When the (110) surface of Pd4Cu (I4/mmm) (7.7 Å film) is calculated with DFT (PBEsol), the surface energy per unit area is 1.90 J/m^2.

We ran DFT (PBEsol) on the (112̄0) surface plane of Ge₂Te₃ (R3̄m, No. 166) (10.1 Å film) and found that its surface energy per unit area is 0.40 J/m^2.

We ran MS-B86bl on the (010) surface of Mo3CoNi2Si3 (Imm2) (8.1 Å film) (remark: doubtful: it includes the strain energy of another functional's geometry) and found that its surface energy per unit area is 1.87 J/m^2.

We ran DFT-LDA on the (001) surface of CoAsTe (P213) (14.8 Å film) (remark: doubtful: it includes the strain energy of another functional's geometry) and found that its surface energy per unit area is 1.11 J/m^2.